DFT results

At the r2SCAN+rVV10 level, the reaction AlMe3 → AlMe2* + Me* (AlMe3 = trimethylaluminium) at a full inhibitor layer of bis(dimethylamino)dimethylsilane (bound by SiMe2(NMe2)2 → SiC4H12N* + C2H6N*; 1.3 per nm²) on bare tungsten(110) (1.48 nm² supercell) (remark: not checked against measurements) shows a final-state energy with products adsorbed, relative to reactants at infinite separation of -0.76 eV.
At the a mean-field microkinetic model on r2SCAN+rVV10//rev-vdW-DF2 (worse than guessing on published processes) level, thermal Ru ALD on Ru(0001) (Ru(p-cymene)(TMM)/purge/HCOOH/purge) (doses: 10 Pa for 2 s then 100 Pa for 10 s, with 5 s purges, cymene: p-cymene, tmm: trimethylenemethane) (remark: this model missed its lab check; the model has no sink for the precursor's carbon, so any that stays limits growth; no growth of Ru, with solid C favoured; that may be false, as this functional puts deposition too far uphill) shows a net Ru gain per ALD cycle at a substrate temperature of 200 °C of 0.00 atoms/nm² and a net Ru gain per ALD cycle at a substrate temperature of 300 °C of 0.015 atoms/nm².
According to transition-state theory on ωB97M-V//r2SCAN+rVV10, the reaction O-H* + Si(nPr)Cl3 → O-Si(nPr)Cl2* + HCl (Si(nPr)Cl3 = trichloro(propyl)silane) on methyl-terminated amorphous SiO$_{2}$ with residual OH (2.8 Si-CH$_{3}$ and 1.4 OH per nm²), a model of SiOCH (surface cell area 1.45 nm², p = 10 Pa) (remark: r2SCAN+rVV10 missed its lab check on sticking probabilities; one patch of a glass that a learned potential made; the slab may have a lower form) has an Arrhenius parameter E$_{a}$ for the rate constant from the adsorbed state at 250 °C of 1.09 eV, a decadic logarithm of the rate coefficient in s⁻¹ for reaction out of the adsorbed state at 250 °C of 0.6, a decadic logarithm of the reverse reaction rate constant, k in s⁻¹, at 250 °C of -2.6 and a log10 of the fraction of impinging molecules that react at 250 °C of -11.1.
According to GGA-PBEsol, a 3-atom Mo cluster adsorbed on H-passivated Si(100)-2×1, one H bonded to every dimer atom (energetically lowest form found, including reactive binding to the surface) (remark: the same calculation in r2SCAN+rVV10 missed its lab check; an atom lies within the surface; includes the cost of raising sunken adatoms to the surface; it reacts with the surface, and a lower structure may well be missing) has an energy per atom to break the cluster up completely into isolated adatoms on the surface of 1.12 eV.
At the RPBE//rev-vdW-DF2 level, Pt(111) slab with a NH adsorbate layer (surface cell area 1.29 nm²) (remark: the surface itself rearranges; may be far too high, as forms that rebuild the surface were set aside) shows a mean formation energy per adsorbate at 13.2 per nm², against NH$_{3}$(g) and H$_{2}$(g) of 2.18 eV.
According to r²SCAN, the hydrogen interstitial (H_i) in the vicinity of the interface between HfO$_{2}$/SiO$_{2}$ and Si$_{0.75}$Ge$_{0.25}$(001) coherently strained to silicon (0.6 Å into the amorphous SiO2 from interface 4, the lower (001) face of Si0.75Ge0.25 against SiO2, bonded to 2 Si at charge +1, bonded to 1 Si at charge -1) (remark: one site in one model; a lower state of another sort isn't counted; its depth differs with its charge; the same calculation in HSE06 missed its lab check) has a +1/0 trap level above the Si$_{0.75}$Ge$_{0.25}$ valence band edge of 0.41 eV.
At the r2SCAN+rVV10 level, wurtzite GaN alloyed with Sc at 33.3% of cation sites, with Sc filling contiguous (0001) planes in turn (zero stress, Ga$_{32}$Sc$_{16}$N$_{48}$ supercell, homogeneous polarization switching via the layered hexagonal phase) (remark: not checked against measurements) shows a polarization switching barrier of 226.1 meV per formula unit and an energy offset of the reversed-polarization state from the starting state, without dopant migration of -3.2 meV per formula unit.
At the r2SCAN+rVV10 level, a shorted metal-ferroelectric-metal structure of Pca2_1 ZrO$_{2}$(001) with V(110) as top and bottom electrodes (t = 8 cation planes, V (bcc) strained to film, abrupt, single-domain, P relative to Fm-3m fluorite) (remark: not checked against measurements) shows an out-of-plane strain at the film centre with respect to bulk constrained to the same in-plane lattice of 0.3 % and a mean out-of-plane polar cation–anion off-centring in the bulk material of 0.29 Å.
According to PBE0-D3(BJ)/SMD//B3LYP-D4, the Si–Cl cleavage reaction of SiH$_{3}$-Cl with HF$_{2}$⁻ in water (explicit solvation by 3 further H2O, 1 mol dm⁻³ etchant, by an associative mechanism) (remark: this method missed its lab check) has a complexation free energy at 25 °C (reactant complex minus separated reactants) of 14.3 kJ/mol, a G(adduct intermediate) − G(separated reactants) at 25 °C of -16.0 kJ/mol and a G$_{rel}$ of the product complex (25 °C, reference: infinitely separated reactants) of -24.8 kJ/mol.
At the ωB97X-D3(BJ) level, the gas-phase protolysis IrH(CO)4 + CH3OH → Ir(CH3O)(CO)4 + H2 shows a reaction entropy change ΔS at 298 K and a pressure of 1 bar of -37.1 J/(mol K) and a zero-point energy correction to the reaction enthalpy of -21.1 kJ/mol.
At the CCSD(T)//ωB97X-D3(BJ) level, the gas-phase dissociative ionization e⁻ + TiMeCl → TiMe⁺ + Cl + 2 e⁻ (remark: not checked against measurements) shows a thermodynamic threshold energy at 0 K of 11.46 eV.
At the unimolecular rate theory on r2SCAN-D4//PBE0-D3(BJ) level, gaseous Ta(N(CH3)2)5 (partial pressure 10 Pa in 100 Pa of N$_{2}$) (remark: the same calculation in ωB97M-V missed its lab check on main-group rates) shows a log10 of the total rate of unimolecular breakdown in one step, in s⁻¹, at 100 °C of -4.6, a log10 of the total rate of unimolecular breakdown in one step, in s⁻¹, at 200 °C of -0.7, a log10 of the total rate of unimolecular breakdown in one step, in s⁻¹, at 300 °C of 1.9, a log10 of the total rate of unimolecular breakdown in one step, in s⁻¹, at 400 °C of 3.7 and a T(k$_{tot}$ = 0.01 s⁻¹) for one-step unimolecular decomposition of 160 °C.
According to PBEsol + Boltzmann transport with a constant mean free path, rock-salt ScAs (r2SCAN-relaxed structure) (remark: not checked against measurements) has a transverse ordinary magnetoresistance Δρ/ρ$_{0}$ (three-axis mean, B × mean free path = 100 T·nm) of 1.1 %, a transverse ordinary magnetoresistance Δρ/ρ$_{0}$ (three-axis mean, B × mean free path = 1000 T·nm) of 61 %, a longitudinal orbital MR ratio [ρ(B) − ρ(0)]/ρ(0) at Bℓ = 100 T nm, three-axis mean of 0.091 % and a longitudinal orbital MR ratio [ρ(B) − ρ(0)]/ρ(0) at Bℓ = 1000 T nm, three-axis mean of 1.7 %.
According to r2SCAN+rVV10, HNEt2 adsorbed on bare CoSi2(111), ending in a Si-Co-Si trilayer (intact molecule, surface coverage 0.91 nm^-2) (remark: not checked against measurements) has an adsorption energy (negative if bound) of -1.56 eV.
According to ωB97X-D3(BJ), the reactant complex of the gas-phase oxidative addition Mo(CO)5 + CH3CH2I → Mo(C2H5)I(CO)5 (singlet) has an entropy relative to the separated reactants at 298 K and 1 bar of -161.1 J/(mol K) and a Hirshfeld fragment charge (first reactant) of -0.22 e.
At the r2SCAN+rVV10 level, MeSO3H adsorbed on bare Mo(110) (coverage 0.89 per nm², intact) (remark: at best metastable, as a reacted form is lower in r2SCAN+rVV10) shows a shortest O-Mo bond length between adsorbate and surface of 2.32 Å, a largest Δr(O–H) upon adsorption of 0.069 Å, a largest Δr(S–O) upon adsorption of -0.057 Å and a largest Δr(S–C) upon adsorption of -0.017 Å.